Within r2SCAN meta-GGA, a Ga atom (bonded to 4 O; 3.31 Å from the defect) at interstitial H (charge +1; as a hydroxyl; nearest metals In at 2.6 Å, In at 2.6 Å, In at 2.8 Å, Ga at 3.3 Å and In at 3.3 Å) in amorphous InGaZnO4 (remark: such values missed their lab check; a learned potential made the glass) is found to have a quadrupole coupling C_Q of ⁷¹Ga of -11.9 MHz and a field-gradient asymmetry η of 0.66.